monoclinic YCo₃Ti₂N₄ (C2/m, No. 12) by r²SCAN (remark: the magnetic order is undecided) -> largest atomic moment 2.09 μB, magnetisation 0.57 T, size of the spin polarisation at Fermi level 46 %
tetragonal Li₂AcV₂O₆ (P4/mmm, No. 123) by r²SCAN -> largest atomic moment 1.12 μB, magnetisation 0.00 T, size of the spin polarisation at Fermi level 0.00 %, lead of parallel spins over the best other order -36 meV per magnetic atom
trigonal Au₂RuMoO₆ (P3, No. 143) by r2SCAN+U (remark: the magnetic order is undecided) -> largest atomic moment 1.52 μB, magnetisation 0.06 T, size of the spin polarisation at Fermi level 13 %
triclinic Ag₂TaXeF₁₁ (P1, No. 1) by r2SCAN+rVV10 -> largest atomic moment 0.50 μB, magnetisation 0.00 T, lead of parallel spins over the best other order -29 meV per magnetic atom